When the aqueous cleavage of the Si-O bond of Si(OSiH3)F2-OSiH3 (a cluster model of SiO2) by OH⁻ (6 further explicit waters, etchant at 1 mol/L, associative path) is calculated with PBE0-D3(BJ)/SMD//B3LYP-D4 (remark: this method missed its lab check; in ωB97M-V/SMD it lies below a neighboring minimum, so is no barrier from that side), the Gibbs free energy of the fifth transition state (Si–O bond cleavage) relative to the separated reactants at 25 °C is 17.1 kJ mol⁻¹.
When the aqueous HO2⁻ etch step that breaks the Ta-O bond of the Ta2O5 model cluster TaO(OH)2-OTaO(OH)2 but not the etchant's O-O bond (1 M etchant, 3 more waters treated explicitly, bond from the metal to the incoming group forms first) is calculated with LC-ωPBE-D3(BJ)/SMD//B3LYP-D4 (remark: this method missed its lab check; no saddle was found, so a constrained structure stands in for it; includes the metal's uptake of water; the metal may hold too few waters; forms with a further bridge, which can be much lower, were left out), the Gibbs free energy of the fifth transition state (Ta–O bond cleavage) relative to the separated reactants at 25 °C is -105.0 kJ mol⁻¹.
When the aqueous cleavage of the Si-O bond of SiF3-OAl(OH)3⁻ (a cluster model of a silicate of Al) by water (extra explicit H2O: 3, medium: pure water, mechanism: associative) is calculated with ωB97M-V/SMD//B3LYP-D4 (remark: this method missed its lab check; in ωB97M-V/SMD it lies below a neighboring minimum, so is no barrier from that side; includes the metal's uptake of water; the metal may hold too few waters; forms with a further bridge, which can be much lower, were left out), the free energy ΔG at 25 °C of transition state 5 (transfer of hydrogen) relative to the free reactants is 29.9 kJ mol⁻¹.
When the oxidation of the Cd–Se bond in the CdSe cluster model Cd(OH)(H2O)2-SeH by Br2 in aqueous solution (1 M etchant, +3 explicit H2O, multi-step oxidation) is calculated with ωB97M-V/C-PCM//B3LYP-D4 (remark: this method missed its lab check; the vibrations don't confirm a saddle; includes the metal's uptake of water; the metal may hold too few waters), the Gibbs free energy of the fifth transition state (Cd–Se bond cleavage) relative to the separated reactants at 25 °C is -107.6 kJ mol⁻¹.